Computed values

W(110) (bare) against a-Si$_3$N$_4$ terminated by NH$_2$ at 4.3 per nm² and NH at 4.3 per nm², initial uptake of tetrakis(dimethylamido)hafnium after the inhibitor 1,3-diisopropylimidazol-2-ylidene (100 Pa; a layer with a one-molecule gap in each cell wherever it stays), precursor partial pressure 10 Pa
functional: transition-state theory on optB88-vdW//r²SCAN+rVV10 (no better than guessing on published processes)
remark: r2SCAN+rVV10 missed its lab check on sticking probabilities; first steps on ideal surfaces, not a film's selectivity; one patch of a glass that a learned potential made; the slab has a lower form; this approach missed its lab check on selectivity; uptake on W(110) may be too high
log10 of the uptake rate on W(110) over that on Si3N4 (150 °C): 0.3
log10 of the uptake rate on W(110) over that on Si3N4 (250 °C): 1.9
log10 of the uptake rate on W(110) over that on Si3N4 (350 °C): 3.3